DFT results

crystal	symmetry	case	method	remark	highest phonon wavenumber at q = 0 (without LO–TO splitting) [cm^-1]
K2NaCl3	P-3m1	-0.75% isotropic strain within the (0001) plane	DFT-PBEsol	without LO-TO splitting	204
CaF2-type platinum dialuminide	-	-1% isotropic strain within the (001) plane	MEAM (force field)	without LO-TO splitting	384